[r2SCAN meta-GGA] PdSb3 (Im-3): formation energy = -0.24 eV atom⁻¹
[r2SCAN+rVV10] sodium yttrium sulfide (R-3m), (10-14) surface: E_surf = 0.63 J m-2